Simulation summary

InGeSb (space group Cm) / PBEsol / ΔHf: 0.15 eV per atom
SrSn5 (space group P6/mmm) / LDA / ΔHf: -0.34 eV per atom